Formula	System	Method	Remark	Result
reaction Ir(C2H4)2(acac)* → Ir(C2H4)(acac)* + C2H4* on Ir(111) precovered with 6.2 CH3 per nm²	1.61 nm² cell, acac: acetylacetonate	RPBE//rev-vdW-DF2	a lower path may have been missed; no saddle was found on the path; the reactant is unbound in this method, so this means little	E_a along the proposed path (from the adsorbed reactant) 4.58 eV
reaction Co(tmeda)Cl* → CoCl* + tmeda* on Co(0001)	tmeda: tetramethylethylenediamine	optB88-vdW//rev-vdW-DF2	the same calculation in rev-vdW-DF2 missed its lab check; a pose with a barely broken bond is lower; no saddle, and the path may rise further	E_a along the proposed path (from the adsorbed reactant) 0.99 eV
SiClOCH(CH₃)₂* dissociation to SiOCH(CH₃)₂* + Cl* on the Ti₅Si₃(0001) surface exposing both Si and Ti	-	RPBE//rev-vdW-DF2	the program warned about an electronic state; the barrier may be far too high, as the top wasn't joined to the reactant; no saddle, as the path falls straight to the products	E_a along the proposed path (from the adsorbed reactant) 0.80 eV
surface reaction H₂O₂(ads) → 2 OH(ads) on Mo(110) with 2.3 EtCp per nm² coadsorbed	in-plane cell area 1.75 nm²	rev-vdW-DF2	this method missed its lab check on clean surfaces' barriers; an adsorbed state may be short-lived; no saddle, as the path falls straight to the products; the top lies below the separated reactants or products	E_a along the proposed path (from the adsorbed reactant) -0.01 eV
the reaction Si2H6* → SiH3SiH2* + H* on Si-terminated TiSi(210) (axes b < c < a)	-	r²SCAN+rVV10//rev-vdW-DF2	the same calculation in rev-vdW-DF2 missed its lab check; an adsorbate has partly split; the barrier may be far too high, as the path may not begin at the reactant's lowest pose; no saddle, as the path falls straight to the products	E_a along the proposed path (from the adsorbed reactant) 0.34 eV
reaction Al(iPr-amd)(CH3)2* → Al(iPr-amd)(CH3)* + CH3* on Al/Cu-terminated θ-CuAl2(101)	iPr-amd: N,N'-diisopropylacetamidinate	r²SCAN+rVV10//rev-vdW-DF2	the same calculation in rev-vdW-DF2 missed its lab check; an earlier saddle may be higher; no saddle was found on the path	E_a along the proposed path (from the adsorbed reactant) 0.17 eV; apparent activation energy along the proposed path, relative to the reactant in the gas phase -0.98 eV
I transfer to the surface (SiH₂I₂* → SiH₂I* + I*) on the Si-terminated (112) slab of tetragonal WSi₂ with a preadsorbed Cl layer of 8.0 atoms nm⁻²	in-plane cell area 1.24 nm²	optB88-vdW//rev-vdW-DF2	the same calculation in rev-vdW-DF2 missed its lab check on clean surfaces' barriers; the surface itself rearranges; the layer rearranges into a lower form than its reference; the layer has a lower arrangement that the search missed; counts from the reactant's rearranged layer; the top may be too high, as its layer is in a higher form than the reactant's; may include a further rebuilding of the surface; no saddle, and the path may rise further	E_a along the proposed path (from the adsorbed reactant) 2.63 eV
the reaction AlH3(N(CH3)3)* → AlH3* + N(CH3)3* on Al-terminated Al3Ti(110) precovered with 3.6 N(CH3)2 per nm²	1.4 nm² cell	RPBE//rev-vdW-DF2	an adsorbed state may be short-lived; it may split as it lands; getting through the layer probably has a higher barrier; no saddle, as the path falls straight to the products; the reactant is unbound in this method, so this means little	E_a along the proposed path (from the adsorbed reactant) 0.55 eV
decomposition of surface-bound Al(CH₃)₃F to surface-bound Al(CH₃)₃ and fluorine adatom on Ru(0001)	-	rev-vdW-DF2	this method missed its lab check; a bond is so stretched that an adsorbate may be little more than its pieces; a pose with a barely broken bond is lower; no saddle was found on the path; further bonds break past the saddle; the top lies below the separated reactants or products	E_a along the proposed path (from the adsorbed reactant) 1.19 eV
the reaction SiFI3* → SiFI2* + I* on Si-terminated HfSi(210) (axes b < c < a)	-	optB88-vdW//rev-vdW-DF2	the same calculation in rev-vdW-DF2 missed its lab check; an adsorbate has partly split; it probably has a faster way to split; no saddle, as the path falls straight to the products	E_a along the proposed path (from the adsorbed reactant) 0.10 eV
reaction SiBrI₂* → SiBrI* + I* on Si-terminated ZrSi₂(021) (axes c < a < b)	-	r²SCAN+rVV10//rev-vdW-DF2	the same calculation in rev-vdW-DF2 missed its lab check; no saddle, as the path falls straight to the products	E_a along the proposed path (from the adsorbed reactant) 0.00 eV
Ru(cyclo[CCHCHCHCH])* → Ru* + cyclo[CCHCHCHCH]* on Al/Ru-terminated RuAl(110)	-	r²SCAN+rVV10//rev-vdW-DF2	the same calculation in rev-vdW-DF2 missed its lab check; an adsorbate's ring lies on the surface, and has nearly left its metal; no saddle, and the path may rise further; the slab's lower magnetic state isn't used	E_a along the proposed path (from the adsorbed reactant) 1.67 eV
dissociation of adsorbed RhCl(PF₃)₂ into adsorbed Rh(PF₃)₂ and Cl on B-precovered Rh(111) (23.5 B atoms per nm²)	in-plane cell area 1.57 nm²	r²SCAN+rVV10//rev-vdW-DF2	the same calculation in rev-vdW-DF2 missed its lab check on clean surfaces' barriers; the surface itself rearranges; a bond is so stretched that an adsorbate may be little more than its pieces; the layer rearranges into a higher form than its reference, and a lower one may exist; it may split as it lands; the layer has a lower arrangement that the search missed; the search may have missed a lower arrangement of the layer; no saddle, and the path may rise further; the slab's lower magnetic state isn't used	E_a along the proposed path (from the adsorbed reactant) 0.19 eV
Co(CO)₄* → Co(CO)₃* + CO* step on a mixed Al/Co-terminated CoAl(110) slab carrying 4.4 co-adsorbed CO per nm² beforehand	in-plane cell area 0.91 nm²	rev-vdW-DF2	this method missed its lab check on clean surfaces' barriers; an adsorbed state may be short-lived; it may split as it lands; no saddle, as the path falls straight to the products	E_a along the proposed path (from the adsorbed reactant) 0.19 eV
reaction Mo(PF₃)₃* → Mo(PF₃)₂* + PF₃* on Mo/Si-terminated tetragonal MoSi₂(110)	-	RPBE//rev-vdW-DF2	a ligand is bound by another atom than usual; no saddle, and the path may rise further	E_a along the proposed path (from the adsorbed reactant) 0.03 eV
Hf(NH₂)F₃(ad) → Hf(HF)(NH)F₂(ad) on HfN(100) (Hf/N-terminated)	-	optB88-vdW//rev-vdW-DF2	the same calculation in rev-vdW-DF2 missed its lab check; probably too high; no saddle, and the path may rise further	E_a along the proposed path (from the adsorbed reactant) 3.01 eV
breakdown of SiH₃SiH₂SiH₂ already adsorbed on Co/Si-terminated CoSi₂(110) into SiH₂SiH₂* and SiH₃*	-	rev-vdW-DF2	this method missed its lab check; a bond is so stretched that an adsorbate may be little more than its pieces; the barrier may be far too high, as the path may not begin at the reactant's lowest pose; no saddle, as the path falls straight to the products	E_a along the proposed path (from the adsorbed reactant) 0.42 eV
CF₂C(O)CC(CF)O* → CC(O)CC(CF₂)O* + F* on Al/Cu-terminated η2-CuAl(001) (axes b < c < a)	-	optB88-vdW//rev-vdW-DF2	the same calculation in rev-vdW-DF2 missed its lab check; no saddle, as the path falls straight to the products	E_a along the proposed path (from the adsorbed reactant) 0.04 eV
SiH₂I₂(ads) → SiH₂I(ads) + I(ads) on Si-terminated TaSi₂(101̄2), CH₃O-precovered at 7.9 nm⁻²	in-plane cell area 1.53 nm²	rev-vdW-DF2	this method missed its lab check on clean surfaces' barriers; the surface itself rearranges; the layer rearranges into a lower form than its reference; an adsorbed state may be short-lived; it may split as it lands; the layer has a lower arrangement that the search missed; counts from the reactant's rearranged layer; the top may be too high, as its layer is in a higher form than the reactant's; the search may have missed a lower arrangement of the layer; may include a further rebuilding of the surface; the barrier may be far too high, as the top wasn't joined to the reactant; no saddle, as the path falls straight to the products; further bonds break past the saddle	E_a along the proposed path (from the adsorbed reactant) 1.24 eV
AlI₃(ads) → AlI₂(ads) + I(ads) on iPr-amd-precovered (1.2 nm⁻²) Al/Ni-terminated NiAl(110)	1.64 nm² cell, iPr-amd: N,N'-diisopropylacetamidinate	r²SCAN+rVV10//rev-vdW-DF2	the same calculation in rev-vdW-DF2 missed its lab check on clean surfaces' barriers; a bond is so stretched that an adsorbate may be little more than its pieces; an adsorbed state may be short-lived; it may split as it lands; no saddle was found on the path	E_a along the proposed path (from the adsorbed reactant) 0.08 eV
reaction AlH3(N(CH3)3)* → AlH3* + N(CH3)3* on Al-terminated γ-TiAl(110) precovered with 3.7 N(CH3)2 per nm²	in-plane cell area 1.37 nm²	optB88-vdW//rev-vdW-DF2	the same calculation in rev-vdW-DF2 missed its lab check on clean surfaces' barriers; the layer rearranges into a higher form than its reference, and a lower one may exist; an adsorbed state may be short-lived; the barrier may be far too high, as the path may not begin at the reactant's lowest pose; the barrier may be far too high, as the top wasn't joined to the reactant; no saddle, as the path falls straight to the products	E_a along the proposed path (from the adsorbed reactant) 0.49 eV
the reaction MoN(PF3)* → MoN* + PF3* on Mo/N-terminated β-Mo2N(001)	-	r²SCAN+rVV10//rev-vdW-DF2	the same calculation in rev-vdW-DF2 missed its lab check; a ligand is bound by another atom than usual; no saddle was found on the path	E_a along the proposed path (from the adsorbed reactant) 0.59 eV
reaction Al(CH₃CH(CH₂)CH₃)(CH₃)* → Al(CH₃)* + CH₃CH(CH₂)CH₃* on Al-terminated D023-ZrAl₃(110)	-	optB88-vdW//rev-vdW-DF2	the same calculation in rev-vdW-DF2 missed its lab check; no saddle, as the path falls straight to the products; the top lies below the separated reactants or products	E_a along the proposed path (from the adsorbed reactant) -0.02 eV